When Fm-3m Au(111) on Fm-3m BaF2(111) is calculated with r2SCAN+rVV10, the shortest distance across is 2.59 Å and the interface dipole is 0.765 eV.
When hexagonal Dy(0001) deposited on tetragonal V3B2(110), fit 3 is calculated with r2SCAN+rVV10, the work of separation is 4.23 J/m², the shortest distance across is 2.54 Å and the contact potential is -1.92 eV.
Experimentally, Ga2O3 (C2/m) has a formation enthalpy of -1080 kJ/mol (298 K). When monoclinic Ga2O3 (non-spin-polarized) is calculated with r²SCAN, the formation energy is -2.09 eV per atom.
When a film of cubic Sc4C3(100) on rhombohedral Ga2O3(01-12) is calculated with r2SCAN+rVV10 with HSE06 band edges, the valence offset (film less substrate) is 4.00 eV and the conduction offset (film less substrate) is 0.337 eV.
We ran r2SCAN+rVV10 with HSE06 band edges on I41/a BaMoO4(101) on P63mc CdSe(10-10) and found that its valence offset (film less substrate) is -2.22 eV and its conduction offset (film less substrate) is 1.85 eV.
We ran r2SCAN+rVV10 on SiC(110) [F-43m] deposited on tetragonal SnO2(110) and found that its work of separation is 2.16 J/m², its shortest distance across is 1.43 Å and its interface dipole is -0.800 eV.
We ran r2SCAN+rVV10 on monoclinic InNbO4(010) deposited on orthorhombic MgTi2O5(110) and found that its work of separation is 1.43 J/m², its shortest distance across is 2.03 Å and its interface dipole is -0.175 eV.
We ran r2SCAN+rVV10 with HSE06 band edges on a film of cubic SrS(100) on pyrochlore-type La2Zr2O7(110) and found that its valence offset (film less substrate) is 1.40 eV and its conduction offset (film less substrate) is -0.726 eV.
When Fm-3m ScS(100) on I-42d SiO2(100) is calculated with r2SCAN+rVV10 with HSE06 band edges (remark: this method failed a lab check: a barrier's change between two metals on one substrate), the electron barrier is 3.30 eV and the hole barrier is 4.53 eV.
We ran r2SCAN+rVV10 on trigonal Sb2Te(0001) deposited on tetragonal Ga2AsP(001) [zincblende (100)], fit 4 (remark: this method failed a lab check: work of separation) and found that its work of separation is 0.538 J/m².
We ran r2SCAN+rVV10 on tetragonal InGaAs2(100) [zincblende (110)] deposited on orthorhombic BaMgF4(010) and found that its work of separation is 0.624 J/m², its shortest distance across is 2.37 Å and its interface dipole is 0.867 eV.
When cubic FeCo(110)/cubic Ba2MgWO6(110) is calculated with r2SCAN+rVV10 with HSE06 band edges (remark: this method failed a lab check: a barrier's change between two metals on one substrate), the electron barrier is 0.627 eV and the hole barrier is 3.66 eV.
We ran r2SCAN+rVV10 on 2L-TiVS4 and found that its normal stiffness is 71.6 GPa/nm, its shear stiffness is 25.2 GPa/nm and its gap between the layers' outermost nuclei is 2.91 Å.
We ran r²SCAN on Zr2TaC2 (C2/c) and found that its bulk modulus is 190 GPa.
We ran r2SCAN+rVV10 on monoclinic ZrSe3(001) deposited on t-ZrO2(100), fit 2 and found that its work of separation is 0.573 J/m², its shortest distance across is 3.04 Å and its interface dipole is -0.674 eV.
When the amorphous ZrO2–CoMn interface is calculated with r²SCAN (remark: a learned potential made the glass; this method failed a lab check: effective work function on HfO₂), the effective work function is 4.26 eV.